crystal, case, functional, length of the breaking Ir–Cl bond [Å], breaking-bond Ir-Cl MBO, length of the breaking Si–I bond [Å], breaking-bond Si-I MBO, Ir···I separation in the nascent bond [Å], Mayer bond index for the forming Ir-I bond
transition state of the gas-phase ligand metathesis of IrCl3 with SiH2I2 yielding IrCl2I and SiH2ClI, reaction path with spin multiplicity 3, ωB97X-D3(BJ), 2.32, 0.62, 2.74, 0.63, 2.54, 0.81